DFT results

We ran GFN1-xTB (tight binding) on bcc Sn (Im-3m, no. 229) and found that its relative total energy (P63/mmc phase taken as zero) is -1140 meV per atom.